Formula	Symmetry	Case	Theory	Remark	Isotropic ²⁹Si hyperfine parameter A_iso [MHz]	²⁹Si anisotropic HFCC A_aniso (A∥ = A_iso + 2A_aniso) [MHz]
3C-SiC	F-43m	Mn on Si's site, 3C polytype, charge -1, spin 2, about Cs symmetry, nucleus: Si with 4 C at 1.82 to 1.89 Å, 3.11 Å from the atom with the most spin, mean of 2 alike	DD-PBE0 on HSE06 geometries	the isotropic part lacks core polarization	-6.24	-0.45
diamond cubic Si	Fd-3m	Zn on Si's site next to interstitial Cr, charge -1, spin 5/2, about C3v symmetry, nucleus: Si with 4 Si at 2.36 Å, 4.53 Å from the atom with the most spin, mean of 3 alike	DFT-HSE06	the isotropic part lacks core polarization	-3.42	-0.18
β-silicon nitride	-	niobium incorporated on the silicon sublattice, charge -1, spin 1, about Cs symmetry, nucleus: Si with 4 N at 1.66 to 1.76 Å, 3.03 Å from the atom with the most spin, mean of 2 alike	DFT-HSE06	the isotropic part lacks core polarization	-15.1	-0.86
α-quartz silica	P3₂21	technetium incorporated on the silicon sublattice, charge -1, spin 2, about C2 symmetry, nucleus: Si with 4 O at 1.58 to 1.63 Å, 3.19 Å from the atom with the most spin, mean of 2 alike	DFT-HSE06	the isotropic part lacks core polarization	-5.81	-0.68
zircon-type hafnium silicate	-	aluminum–fluorine complex (Al_Si–F_O), charge +1, spin 1/2, about C1 symmetry, nucleus: Si with 4 O at 1.63 Å, 3.28 Å from the atom with the most spin	r2SCAN on HSE06 geometries	the isotropic part lacks core polarization	4.59	-0.28
zinc-blende SiGe	F4̄3m	tantalum incorporated on the silicon sublattice, an ordered alloy, charge 0, spin 1/2, about D2d symmetry, nucleus: Si with 4 Ge at 2.39 to 2.40 Å, 7.87 Å from the atom with the most spin, mean of 8 alike	DD-PBE0 on HSE06 geometries	the isotropic part lacks core polarization	-2.31	0.11
zinc-blende gallium arsenide	F4̄3m	silicon–vacancy complex (Si_As–V_As), charge +1, spin 1/2, about Cs symmetry, nucleus: Si with 4 Ga at 2.35 to 2.42 Å, part of the defect, 6.15 Å from the atom with the most spin	DFT-HSE06	this charge is never the stable one; the isotropic part lacks core polarization	1.15	-0.15